DFT results

r2SCAN run on HfNiIrAl (F-43m) finished: electrons per atom (filled shells, Al 3p) = 2.4, band centre from the Fermi level (filled shells, Al 3p) = -3.99 eV
r2SCAN run on thallium dihydrogen arsenate (I-42d) finished: electrons per atom (filled shells, Tl 6s) = 1.9, band centre from the valence band top (filled shells, Tl 6s) = -2.00 eV, electrons per atom (filled shells, Tl 6p) = 0.5, band centre from the valence band top (filled shells, Tl 6p) = -2.59 eV, electrons per atom (filled shells, H 1s) = 0.4, band centre from the valence band top (filled shells, H 1s) = -6.81 eV
r2SCAN run on SrMgAg2Ga (Imm2) finished: electrons per atom (filled shells, Ag 4d) = 9.9, band centre from the Fermi level (filled shells, Ag 4d) = -5.09 eV, electrons per atom (filled shells, Ga 4s) = 1.6, band centre from the Fermi level (filled shells, Ga 4s) = -6.21 eV, electrons per atom (filled shells, Ga 4p) = 3.1, band centre from the Fermi level (filled shells, Ga 4p) = -1.93 eV
r2SCAN run on Pd2Pt3Ga (C2/m) finished: electrons per atom (filled shells, Pd 4d) = 9.3, band centre from the Fermi level (filled shells, Pd 4d) = -2.60 eV, electrons per atom (filled shells, Pt 5d) = 9.0, band centre from the Fermi level (filled shells, Pt 5d) = -3.37 eV, electrons per atom (filled shells, Ga 4s) = 1.1, band centre from the Fermi level (filled shells, Ga 4s) = -7.73 eV
r2SCAN run on Co2Al2Si (P-3m1) finished: electrons per atom (filled shells, Co 3d) = 8.1, band centre from the Fermi level (filled shells, Co 3d) = -1.81 eV, electrons per atom (filled shells, Al 3p) = 2.2, band centre from the Fermi level (filled shells, Al 3p) = -3.84 eV, electrons per atom (filled shells, Si 3p) = 2.8, band centre from the Fermi level (filled shells, Si 3p) = -4.44 eV
r²SCAN+rVV10 run on Sc3ZrSb4 (Cmmm) finished: electrons per atom (filled shells, Sc 3d) = 1.9, band centre from the Fermi level (filled shells, Sc 3d) = -2.55 eV, electrons per atom (filled shells, Zr 4d) = 3.0, band centre from the Fermi level (filled shells, Zr 4d) = -2.83 eV, electrons per atom (filled shells, Sb 5s) = 1.6, band centre from the Fermi level (filled shells, Sb 5s) = -9.83 eV
r2SCAN run on Rb2H7P3O9 (P-1) finished: electrons per atom (filled shells, O 2p) = 5.0, band centre from the valence band top (filled shells, O 2p) = -2.20 eV
r2SCAN run on La4ZrSn3 (I4/mcm) finished: electrons per atom (filled shells, Sn 5s) = 1.3, band centre from the Fermi level (filled shells, Sn 5s) = -7.31 eV, electrons per atom (filled shells, Sn 5p) = 2.9, band centre from the Fermi level (filled shells, Sn 5p) = -2.00 eV
r2SCAN run on MgPdPtCu (F-43m) finished: electrons per atom (filled shells, Pd 4d) = 9.6, band centre from the Fermi level (filled shells, Pd 4d) = -2.94 eV, electrons per atom (filled shells, Pt 5d) = 9.4, band centre from the Fermi level (filled shells, Pt 5d) = -3.05 eV, electrons per atom (filled shells, Cu 3d) = 9.8, band centre from the Fermi level (filled shells, Cu 3d) = -2.23 eV
r2SCAN run on PbTcF6 (C2/m) finished: electrons per atom (filled shells, Pb 6s) = 1.9, band centre from the valence band top (filled shells, Pb 6s) = -5.27 eV, electrons per atom (filled shells, Pb 6p) = 0.5, band centre from the valence band top (filled shells, Pb 6p) = -4.94 eV, electrons per atom (filled shells, Tc 4d) = 4.5, band centre from the valence band top (filled shells, Tc 4d) = -3.14 eV
r2SCAN run on CrPdPt4 (Pmmm) finished: electrons per atom (filled shells, Cr 3d) = 4.9, band centre from the Fermi level (filled shells, Cr 3d) = -2.13 eV, electrons per atom (filled shells, Pd 4d) = 9.2, band centre from the Fermi level (filled shells, Pd 4d) = -2.87 eV, electrons per atom (filled shells, Pt 5d) = 8.9, band centre from the Fermi level (filled shells, Pt 5d) = -3.42 eV
r2SCAN run on Sc4FeIn (C2/c) finished: electrons per atom (filled shells, In 5p) = 3.0, band centre from the Fermi level (filled shells, In 5p) = -1.82 eV
r2SCAN run on BaEuCd4 (P6/mmm) finished: electrons per atom (filled shells, Ba 5p) = 6.0, band centre from the Fermi level (filled shells, Ba 5p) = -14.29 eV, electrons per atom (filled shells, Eu 5d) = 2.6, band centre from the Fermi level (filled shells, Eu 5d) = -1.88 eV, electrons per atom (filled shells, Eu 4f) = 6.9, band centre from the Fermi level (filled shells, Eu 4f) = -0.44 eV
r2SCAN run on Mn6AlSi (P4/mmm) finished: electrons per atom (filled shells, Mn 3d) = 5.7, band centre from the Fermi level (filled shells, Mn 3d) = -2.79 eV, electrons per atom (filled shells, Al 3p) = 2.7, band centre from the Fermi level (filled shells, Al 3p) = -3.52 eV, electrons per atom (filled shells, Si 3p) = 3.4, band centre from the Fermi level (filled shells, Si 3p) = -4.07 eV
r2SCAN run on Sc6Mo7 (R-3m) finished: electrons per atom (filled shells, Sc 3d) = 1.7, band centre from the Fermi level (filled shells, Sc 3d) = -1.13 eV, electrons per atom (filled shells, Mo 4d) = 5.4, band centre from the Fermi level (filled shells, Mo 4d) = -1.89 eV
r2SCAN run on SrGaH5 (Pnma) finished: electrons per atom (filled shells, Ga 4s) = 0.9, band centre from the valence band top (filled shells, Ga 4s) = -6.85 eV, electrons per atom (filled shells, Ga 4p) = 2.1, band centre from the valence band top (filled shells, Ga 4p) = -2.41 eV, electrons per atom (filled shells, H 1s) = 1.3, band centre from the valence band top (filled shells, H 1s) = -2.28 eV
r2SCAN run on Co3Rh (P6_3/mmc) finished: electrons per atom (filled shells, Co 3d) = 7.7, band centre from the Fermi level (filled shells, Co 3d) = -2.66 eV, electrons per atom (filled shells, Rh 4d) = 8.4, band centre from the Fermi level (filled shells, Rh 4d) = -3.05 eV
r2SCAN run on Ca2Pt3Si5 (Ibam) finished: electrons per atom (filled shells, Pt 5d) = 9.0, band centre from the Fermi level (filled shells, Pt 5d) = -4.56 eV, electrons per atom (filled shells, Si 3p) = 3.0, band centre from the Fermi level (filled shells, Si 3p) = -4.08 eV
r2SCAN run on Ti2Ag3 (P4/nmm) finished: electrons per atom (filled shells, Ti 3d) = 2.9, band centre from the Fermi level (filled shells, Ti 3d) = -1.42 eV, electrons per atom (filled shells, Ag 4d) = 9.7, band centre from the Fermi level (filled shells, Ag 4d) = -5.39 eV
r2SCAN run on SrOsO3 (Pnma) finished: electrons per atom (filled shells, Os 5d) = 5.7, band centre from the Fermi level (filled shells, Os 5d) = -4.20 eV, electrons per atom (filled shells, O 2p) = 5.1, band centre from the Fermi level (filled shells, O 2p) = -5.26 eV
r2SCAN run on Sc8GeSe4S3 (R-3m) finished: electrons per atom (filled shells, Se 4p) = 4.8, band centre from the Fermi level (filled shells, Se 4p) = -4.88 eV, electrons per atom (filled shells, S 3p) = 4.7, band centre from the Fermi level (filled shells, S 3p) = -5.71 eV
r²SCAN+U+rVV10 run on Tl3CoBr6 (Cmc2_1) finished: electrons per atom (filled shells, Tl 6s) = 1.8, band centre from the Fermi level (filled shells, Tl 6s) = -3.62 eV, electrons per atom (filled shells, Tl 6p) = 0.9, electrons per atom (filled shells, Co 3d) = 7.3, band centre from the Fermi level (filled shells, Co 3d) = -3.73 eV, electrons per atom (filled shells, Br 4p) = 5.4
r2SCAN run on NiPd12In3 (P4/mmm) finished: electrons per atom (filled shells, In 5p) = 1.9, band centre from the Fermi level (filled shells, In 5p) = -3.65 eV
r²SCAN+rVV10 run on AuS (C2/m) finished: electrons per atom (filled shells, Au 5d) = 9.3, band centre from the valence band top (filled shells, Au 5d) = -4.07 eV, electrons per atom (filled shells, S 3p) = 4.5, band centre from the valence band top (filled shells, S 3p) = -3.69 eV
r²SCAN+rVV10 run on C18H14F4I2N2S2 (P-1) finished: electrons per atom (filled shells, S 3p) = 3.8, band centre from the valence band top (filled shells, S 3p) = -3.16 eV, electrons per atom (filled shells, I 5p) = 4.9, band centre from the valence band top (filled shells, I 5p) = -1.28 eV, electrons per atom (filled shells, F 2p) = 5.2, band centre from the valence band top (filled shells, F 2p) = -6.31 eV
r²SCAN+rVV10 run on C4H6DyFO6 (C2/m) finished: electrons per atom (filled shells, Dy 5d) = 1.1, band centre from the valence band top (filled shells, Dy 5d) = -3.62 eV, electrons per atom (filled shells, H 1s) = 0.6, band centre from the valence band top (filled shells, H 1s) = -5.20 eV, electrons per atom (filled shells, C 2p) = 2.3, band centre from the valence band top (filled shells, C 2p) = -5.23 eV
r2SCAN run on ordered Hf0.25Zr0.75Rh (P4/mmm) finished: electrons per atom (filled shells, Hf 5d) = 2.8, band centre from the Fermi level (filled shells, Hf 5d) = -3.37 eV, electrons per atom (filled shells, Zr 4d) = 2.9, band centre from the Fermi level (filled shells, Zr 4d) = -3.00 eV, electrons per atom (filled shells, Rh 4d) = 8.3, band centre from the Fermi level (filled shells, Rh 4d) = -3.30 eV
r2SCAN run on MgZrInAl (Pmmm) finished: electrons per atom (filled shells, Al 3p) = 2.4, band centre from the Fermi level (filled shells, Al 3p) = -3.08 eV
r2SCAN run on YHfCo2Zn (Imm2) finished: electrons per atom (filled shells, Y 4d) = 2.5, band centre from the Fermi level (filled shells, Y 4d) = -2.39 eV, electrons per atom (filled shells, Hf 5d) = 3.1, band centre from the Fermi level (filled shells, Hf 5d) = -2.09 eV, electrons per atom (filled shells, Co 3d) = 7.9, band centre from the Fermi level (filled shells, Co 3d) = -1.95 eV
r²SCAN+U run on Na2Ni3O7 (P-1) finished: electrons per atom (filled shells, Ni 3d) = 7.9, band centre from the valence band top (filled shells, Ni 3d) = -3.99 eV, electrons per atom (filled shells, O 2p) = 4.9, band centre from the valence band top (filled shells, O 2p) = -3.09 eV
r2SCAN run on Sc5Co2Ga (I4/mcm) finished: electrons per atom (filled shells, Sc 3d) = 1.8, band centre from the Fermi level (filled shells, Sc 3d) = -1.59 eV, electrons per atom (filled shells, Co 3d) = 8.0, band centre from the Fermi level (filled shells, Co 3d) = -1.80 eV, electrons per atom (filled shells, Ga 4s) = 1.3, band centre from the Fermi level (filled shells, Ga 4s) = -6.47 eV
r²SCAN+rVV10 run on Bi2Se2S (R-3m) finished: electrons per atom (filled shells, Bi 6s) = 2.0, band centre from the valence band top (filled shells, Bi 6s) = -10.43 eV, electrons per atom (filled shells, Bi 6p) = 2.3, electrons per atom (filled shells, Se 4p) = 4.4, band centre from the valence band top (filled shells, Se 4p) = -2.41 eV, electrons per atom (filled shells, S 3p) = 4.7